Relaxed structures from a DFT study of SiBr2CH3 adsorbed on Si-terminated hexagonal MoSi2(10-11)

They can include metastable forms and reference structures, such as a clean host or a free molecule. Learned potentials proposed many of the starting structures, and made any amorphous part.

A slab (Br2CH3Mo18Si43), relaxed in rev-vdW-DF2 with the first 27 atoms held:
67
Lattice="10.3614 0 0 -1.1248 10.3002 0 0 0 25" pbc="T T F"
Si 4.466 0.665 6
Si 9.451 2.389 6.018
Si 7.545 4.098 6
Si 2.169 5.822 6.018
Si 0.262 7.532 6
Si 5.248 9.255 6.018
Si 1.502 1.751 6.596
Si 4.58 5.184 6.596
Si 7.659 8.617 6.596
Si 7.383 1.099 7.139
Mo 5.476 2.832 7.148
Si 0.1 4.532 7.139
Mo 8.555 6.265 7.148
Si 3.179 7.965 7.139
Mo 1.273 9.699 7.148
Mo 9.818 0.487 7.717
Mo 2.536 3.92 7.717
Mo 5.614 7.354 7.717
Si 3.408 1.566 8.296
Mo 8.417 3.292 8.287
Si 6.487 4.999 8.296
Mo 1.134 6.726 8.287
Si -0.796 8.433 8.296
Mo 4.213 10.159 8.287
Si 0.491 2.657 8.839
Si 3.57 6.09 8.839
Si 6.649 9.524 8.839
Si 1.388 0.363 9.364
Si 6.375 2.101 9.416
Si 4.479 3.804 9.357
Si 9.42 5.549 9.418
Si 7.537 7.231 9.398
Si 2.159 8.964 9.421
Si 1.447 4.907 10.009
Si 8.776 1.472 10.075
Si 4.569 8.338 10.087
Mo 2.356 2.558 10.479
Mo 5.437 5.963 10.539
Mo 8.499 9.42 10.476
Si 4.271 0.814 10.556
Si 0.064 7.698 10.59
Si 7.343 4.26 10.686
Mo 9.814 3.632 11.1
Mo 2.496 7.071 11.14
Mo 6.703 0.186 11.183
Mo 5.206 3.002 11.585
Mo 8.422 6.496 11.64
Mo 1.045 9.93 11.601
Si 3.223 4.687 11.739
Si 0.285 1.278 11.844
Si 6.494 8.124 11.834
Si 0.458 5.792 12.198
Si 3.428 9.327 12.246
Si 7.654 2.364 12.291
Si 3.18 1.708 12.825
Si 1.438 3.424 12.84
Si 4.497 7.045 12.813
Si 9.405 8.646 12.82
Si 7.631 10.294 12.838
Si 5.275 4.891 13.057
Br 7.736 5.567 14.238
Si 7.858 3.152 14.494
H 5.523 2.867 15.331
Br 9.796 2.905 15.623
C 6.529 2.761 15.758
H 6.672 1.712 16.063
H 6.632 3.398 16.647

A slab (Br2CH3Mo18Si43), relaxed in rev-vdW-DF2 with the first 27 atoms held:
67
Lattice="10.3614 0 0 -1.1248 10.3002 0 0 0 25" pbc="T T F"
Si 4.466 0.665 6
Si 9.451 2.389 6.018
Si 7.545 4.098 6
Si 2.169 5.822 6.018
Si 0.262 7.532 6
Si 5.248 9.255 6.018
Si 1.502 1.751 6.596
Si 4.58 5.184 6.596
Si 7.659 8.617 6.596
Si 7.383 1.099 7.139
Mo 5.476 2.832 7.148
Si 0.1 4.532 7.139
Mo 8.555 6.265 7.148
Si 3.179 7.965 7.139
Mo 1.273 9.699 7.148
Mo 9.818 0.487 7.717
Mo 2.536 3.92 7.717
Mo 5.614 7.354 7.717
Si 3.408 1.566 8.296
Mo 8.417 3.292 8.287
Si 6.487 4.999 8.296
Mo 1.134 6.726 8.287
Si -0.796 8.433 8.296
Mo 4.213 10.159 8.287
Si 0.491 2.657 8.839
Si 3.57 6.09 8.839
Si 6.649 9.524 8.839
Si 1.393 0.371 9.367
Si 6.371 2.086 9.41
Si 4.464 3.813 9.355
Si 9.433 5.542 9.425
Si 7.543 7.241 9.373
Si 2.162 8.973 9.432
Si 8.766 1.474 10.059
Si 1.466 4.911 10.069
Si 4.566 8.341 10.088
Mo 2.377 2.554 10.502
Mo 5.427 5.981 10.456
Mo 8.491 9.426 10.486
Si 7.34 4.265 10.601
Si 0.065 7.705 10.577
Si 4.255 0.82 10.661
Mo 6.7 0.211 11.124
Mo 9.775 3.626 11.159
Mo 2.502 7.06 11.193
Mo 5.255 3.086 11.65
Mo 8.338 6.492 11.607
Mo 1.019 9.92 11.591
Si 0.261 1.263 11.826
Si 3.363 4.731 11.774
Si 6.454 8.161 11.863
Si 7.686 2.348 12.199
Si 0.369 5.865 12.247
Si 3.386 9.239 12.382
Si 1.405 3.499 12.776
Si 6.324 5.257 12.832
Si 4.585 6.877 12.789
Si 9.371 8.598 12.837
Si 8.735 0.018 12.854
Si 2.884 1.618 12.969
Si 4.761 2.91 14.083
Br 3.652 9.392 14.696
H 6.56 1.411 14.959
C 5.937 2.214 15.373
Br 3.612 4.406 15.396
H 6.581 3.055 15.684
H 5.401 1.845 16.257

A slab (Br2CH3Mo18Si43), relaxed in rev-vdW-DF2 with the first 27 atoms held:
67
Lattice="10.3614 0 0 -1.1248 10.3002 0 0 0 25" pbc="T T F"
Si 4.466 0.665 6
Si 9.451 2.389 6.018
Si 7.545 4.098 6
Si 2.169 5.822 6.018
Si 0.262 7.532 6
Si 5.248 9.255 6.018
Si 1.502 1.751 6.596
Si 4.58 5.184 6.596
Si 7.659 8.617 6.596
Si 7.383 1.099 7.139
Mo 5.476 2.832 7.148
Si 0.1 4.532 7.139
Mo 8.555 6.265 7.148
Si 3.179 7.965 7.139
Mo 1.273 9.699 7.148
Mo 9.818 0.487 7.717
Mo 2.536 3.92 7.717
Mo 5.614 7.354 7.717
Si 3.408 1.566 8.296
Mo 8.417 3.292 8.287
Si 6.487 4.999 8.296
Mo 1.134 6.726 8.287
Si -0.796 8.433 8.296
Mo 4.213 10.159 8.287
Si 0.491 2.657 8.839
Si 3.57 6.09 8.839
Si 6.649 9.524 8.839
Si 1.389 0.372 9.383
Si 6.373 2.108 9.428
Si 4.467 3.805 9.377
Si 9.444 5.547 9.422
Si 7.545 7.24 9.375
Si 2.157 8.955 9.426
Si 8.767 1.472 10.074
Si 1.484 4.915 10.068
Si 4.569 8.343 10.084
Si 4.297 0.811 10.53
Mo 2.331 2.55 10.536
Mo 5.426 5.991 10.476
Mo 8.499 9.421 10.48
Si 7.347 4.274 10.581
Si 0.076 7.694 10.591
Mo 9.757 3.632 11.137
Mo 6.712 0.189 11.188
Mo 2.505 7.055 11.185
Mo 5.275 3.048 11.614
Mo 8.343 6.484 11.607
Mo 1.063 9.903 11.619
Si 0.287 1.26 11.828
Si 3.404 4.709 11.832
Si 6.475 8.138 11.83
Si 7.68 2.411 12.224
Si 0.37 5.816 12.25
Si 3.475 9.253 12.234
Si 3.434 1.588 12.725
Si 1.403 3.528 12.745
Si 8.789 0.012 12.842
Si 6.324 5.173 12.827
Si 4.573 6.867 12.837
Si 9.381 8.584 12.817
Si 1.37 3.047 15.069
H 0.708 0.681 15.309
H 2.451 0.895 15.652
Br 9.738 3.927 15.655
C 1.452 1.33 15.794
Br 2.994 4.309 15.971
H 1.234 1.389 16.871

A slab (Br2CH3Mo18Si43), relaxed in rev-vdW-DF2 with the first 27 atoms held:
67
Lattice="10.3614 0 0 -1.1248 10.3002 0 0 0 25" pbc="T T F"
Si 4.466 0.665 6
Si 9.451 2.389 6.018
Si 7.545 4.098 6
Si 2.169 5.822 6.018
Si 0.262 7.532 6
Si 5.248 9.255 6.018
Si 1.502 1.751 6.596
Si 4.58 5.184 6.596
Si 7.659 8.617 6.596
Si 7.383 1.099 7.139
Mo 5.476 2.832 7.148
Si 0.1 4.532 7.139
Mo 8.555 6.265 7.148
Si 3.179 7.965 7.139
Mo 1.273 9.699 7.148
Mo 9.818 0.487 7.717
Mo 2.536 3.92 7.717
Mo 5.614 7.354 7.717
Si 3.408 1.566 8.296
Mo 8.417 3.292 8.287
Si 6.487 4.999 8.296
Mo 1.134 6.726 8.287
Si -0.796 8.433 8.296
Mo 4.213 10.159 8.287
Si 0.491 2.657 8.839
Si 3.57 6.09 8.839
Si 6.649 9.524 8.839
Si 1.388 0.373 9.375
Si 6.361 2.088 9.426
Si 4.468 3.805 9.383
Si 9.451 5.542 9.428
Si 7.545 7.238 9.377
Si 2.161 8.98 9.422
Si 8.772 1.476 10.084
Si 1.484 4.905 10.074
Si 4.562 8.349 10.068
Mo 2.341 2.554 10.48
Si 7.376 4.245 10.53
Mo 5.41 5.983 10.536
Mo 8.504 9.425 10.476
Si 4.279 0.827 10.591
Si 0.064 7.707 10.581
Mo 2.474 7.066 11.137
Mo 6.708 0.188 11.185
Mo 9.791 3.623 11.188
Mo 5.267 3.037 11.619
Mo 8.354 6.481 11.614
Mo 1.06 9.918 11.607
Si 0.318 1.271 11.83
Si 3.366 4.694 11.828
Si 6.483 8.143 11.832
Si 7.679 2.386 12.234
Si 0.397 5.845 12.224
Si 3.448 9.249 12.25
Si 6.513 5.021 12.726
Si 4.481 6.962 12.746
Si 8.777 0 12.837
Si 3.224 1.717 12.817
Si 1.506 3.445 12.842
Si 9.403 8.606 12.827
Si 4.442 6.482 15.071
H 3.782 4.117 15.315
H 5.527 4.33 15.649
Br 2.445 7.355 15.653
C 4.529 4.766 15.797
Br 6.061 7.748 15.976
H 4.315 4.825 16.874
